Simulation summary

## V_O with added S near the a-HfO2/a-In2O3 interface, z = 0.0 Å into amorphous HfO2, with z = 0 at interface 1
TASK results
remark: one site in one model; a metastable level in HSE06; the glass itself may hold the carrier; includes a wider rearrangement of the stack; its depth differs with its charge; the same calculation in HSE06 missed its lab check
defect level (+3/+2) above E_V of a-In2O3: 0.08 eV